Calculated properties

At the rev-vdW-DF2 level, the As_Ti defect 3.1 Å beneath the Si/Ti-terminated (210) surface of TiSi (lattice constants b < c < a, As shifts off the site in the relaxed structure) shows a z(As) − z(top atoms of clean surface) of -2.26 angstrom, a distance of As from the ideal lattice position of 1.03 angstrom, a shortest d(As–Si) of 2.45 angstrom, a shortest d(As–Ti) of 2.50 angstrom, an atoms-in-molecules (AIM) charge of arsenic of -0.75 e and a maximum displacement of the host atoms of 0.80 angstrom.